DFT results

bare m-HfO2(-111) surface, F atom (bonded to C; one of 6 alike) of intact adsorbed octafluorocyclobutane, at a coverage of 0.76/nm²
functional: r²SCAN ΔSCF on r²SCAN+rVV10 geometries
remark: its lab check passed, but had no case like this
fluorine 1s ionisation energy referred to the adsorbate-free surface's vacuum level after calibration against a single measured line: 694.44 eV

amorphous Al2O3 with 7.2 F per nm², surface F atom (bonded to Al; accepting an H bond from F; 0.4 Å above the adsorbate-free surface's top heavy atom) beside intact adsorbed HF, coverage 0.90 per nm²
functional: r²SCAN ΔSCF on r²SCAN+rVV10 geometries
remark: its lab check passed, but had no case like this; one small patch, and a learned potential made the glass; the surface is metastable, as it has a lower form; at best metastable, as a reacted form is lower; a bond of the surface opens
fluorine 1s ionisation energy referred to the adsorbate-free surface's vacuum level after calibration against a single measured line: 692.64 eV

a-SiO2 with OH coverage of 4.1 nm⁻², F atom (in a molecule with no bond to the surface; bonded to C; one of 3 alike) of intact adsorbed CF3COOH, at a coverage of 0.69/nm²
functional: HSE06 ΔSCF on r²SCAN+rVV10 geometries
remark: its lab check passed, but had no case like this; one small patch, and a learned potential made the glass; the surface is metastable, as it has a lower form
fluorine 1s ionisation energy referred to the adsorbate-free surface's vacuum level after calibration against a single measured line: 693.83 eV

bare Pnma-NiSi(010) (shortest cell edge along b), F atom (in C4F5; bonded to C; F-C 1.40 Å) of reacted hexafluorobutadiene (split into C4F5 (on Ni and Si) and F (on Si)), at a coverage of 0.89/nm²
functional: r²SCAN ΔSCF on r²SCAN+rVV10 geometries
remark: its lab check passed, but had no case like this; the thin slab distorts; the surface is metastable, as it has a lower form; other products may be lower
F 1s binding energy (referenced to the Fermi level, calibrated to one measured line): 684.97 eV

β-Si3N4(0001) with 6.0 NH2 and 6.0 NH per nm², F atom (in F5W; bonded to W; F-W 1.92 Å) of the adsorbed product of the step N-H* + WF6 → N-WF5* + HF, coverage 0.67 per nm²
functional: HSE06 ΔSCF on r²SCAN+rVV10 geometries
remark: its lab check passed, but had no case like this; the product may have lower forms; less sure, as electrons probably drifted into a level that the hole pulls down
fluorine 1s ionisation energy referred to the adsorbate-free surface's vacuum level after calibration against a single measured line: 687.21 eV

a-InGaZnO4 with OH coverage of 6.9 nm⁻², F atom (in F4HOW; bonded to W; accepting an H bond from O; one of 4 alike) of the adsorbed product of the step O-WF5* + H2O → O-WF4(OH)* + HF (earlier: WF6 binds at O-H and loses F as HF), at a coverage of 0.86/nm²
functional: r²SCAN ΔSCF on r²SCAN+rVV10 geometries
remark: its lab check passed, but had no case like this; one small patch, and a learned potential made the glass; the surface is metastable, as it has a lower form; the product may have lower forms
fluorine 1s ionisation energy referred to the adsorbate-free surface's vacuum level after calibration against a single measured line: 689.88 eV

pristine Mo(110), F atom (bonded to Mo, and to Mo of the surface; F-Mo 1.96 Å, F-surface Mo 2.23 Å; one of 2 alike) of intact adsorbed MoF6, at a coverage of 0.89/nm²
functional: RPBE ΔSCF on r²SCAN+rVV10 geometries
remark: its lab check passed, but had no case like this; at best metastable, as a reacted form is lower
F 1s binding energy (referenced to the Fermi level, calibrated to one measured line): 684.89 eV